Computed values

Crystal; Case; Theory; Result
intermediate in the aqueous cleavage of the Hf-N bond of Hf(NH2)3-NHHf(NH2)3 (a cluster model of a nitrogen-rich nitride of Hf) by HF; "3 further explicit waters, etchant at 1 mol/L, a path on which the metal first binds the new group; at this point: with the bond whole and a new group other than water on the metal"; ωB97M-V/SMD//B3LYP-D4; "WBI of the Hf–N bond to the leaving group 0.47; central Hf atomic charge (IAO) 1.54 e; IAO atomic charge on the departing N atom -0.95 e"
the intermediate in the aqueous cleavage of the Hf-N bond of Hf(OH)3-NHHf(OH)3 (a cluster model of the oxidised surface of a nitride of Hf) by HCl; "3 further explicit waters, etchant at 1 mol/L, its parts already together, a path on which the metal first binds the new group; at this point: with the bond whole and a new group other than water on the metal"; ωB97M-V/SMD//B3LYP-D4; "WBI of the Hf–N bond to the leaving group 0.49; central Hf atomic charge (IAO) 1.60 e; IAO atomic charge on the departing N atom -0.98 e; Wiberg bond index of the newly formed Hf–Cl bond 0.63"
first transition state in the aqueous cleavage of the Hf-N bond of Hf(OH)3-NH2 (a cluster model of the oxidised surface of a nitride of Hf) by H2O2 (keeping its O-O bond); "3 further explicit waters, etchant at 1 mol/L, a path on which the metal first binds the new group; at this point: Hf-O forms"; ωB97M-V/SMD//B3LYP-D4; "WBI of the Hf–N bond to the leaving group 0.33; central Hf atomic charge (IAO) 1.79 e; IAO atomic charge on the departing N atom -0.80 e; Wiberg index for the partially formed Hf-O bond 0.04"
second transition state in the aqueous cleavage of the Hf-N bond of Hf(OH)3-NH2 (a cluster model of the oxidised surface of a nitride of Hf) by HF2⁻; "3 further explicit waters, etchant at 1 mol/L, a path on which the metal first binds the new group; at this point: Hf-F forms"; ωB97M-V/SMD//B3LYP-D4; "WBI of the Hf–N bond to the leaving group 0.36; central Hf atomic charge (IAO) 1.79 e; IAO atomic charge on the departing N atom -0.81 e; Wiberg index for the partially formed Hf-F bond 0.06"